Simulation summary

formula & space group & system & functional & remark & result \\
\hline
WSiC2 & R3m & (11-20) surface, 9.3 Å film & PBE & - & density of states N(E) averaged over approximately EF ± 0.2 eV 0.402 states/eV per atom \\
TaAs & P-6m2 & (11-20) surface, 11.8 Å film & PBEsol & - & density of states N(E) averaged over approximately EF ± 0.2 eV 0.386 states/eV per atom \\
cubic zinc cadmium gallium oxide ZnCdGa4O8 & #216 & - & MACE-MPA-0 (machine-learned potential) & - & B0 158 GPa \\
rutile VO2 & P42/mnm & (001) surface, 5.6 Å film & PBEsol & - & density of states N(E) averaged over approximately EF ± 0.2 eV 0.500 states/eV per atom; spin polarization P close to the Fermi level 93.34 %; largest on-site spin moment 1.098 μB \\
orthorhombic Si2CGe & #26 & neutral Si vacancy (site 2 of 2), 32-atom supercell & PBE & - & density of states N(E) averaged over approximately EF ± 0.4 eV 0.132 states/eV per atom \\
rhombohedral molybdenum cobalt nickel silicide MoCoNi3Si7 & #160 & Sn replacing Si (site 5 of 7), 1/21 substitution & r2SCAN & - & lattice parameter a 3.804 Å; unit-cell parameter c 38.89 Å; mean dopant–neighbour distance over the 4 closest atoms 2.473 Å; atomic volume change ΔΩ/Ω0 2.364 % \\
hexagonal Ta3CN2 & #187 & Sb replacing Ta (next to 6 N), 1/12 substitution & vdW-DF-C09 & doubtful: it includes the strain energy of another functional's geometry & ΔE_sub 6.24 eV \\
monoclinic magnesium lead iodide MgPb3I8 & #10 & 2D slab, 2 layers thick & HSE06@PBE & - & theoretical electronic band gap 3.16 eV \\
CrB-type niobium monoboride & #63 & C replacing B, 1/14 substitution & PBE & doubtful: it includes the strain energy of another functional's geometry & ΔE_sub 1.65 eV \\
tetragonal TaTe4 (tantalum tetratelluride) & #124 & - & LDA & doubtful: it includes the strain energy of another functional's geometry & formation energy from the elements -0.18 eV atom⁻¹ \\
(0 0 1) gamma-TiCu surface & #129 & 17.8 Å thin film & PBE & - & density of states N(E) averaged over approximately EF ± 0.2 eV 0.960 states/eV per atom \\
(11-20) rhombohedral Cd3Zn2S3Se2 surface & #160 & 8.1 Å thin film & LDA & - & E_vac − E_VBM 6.15 eV \\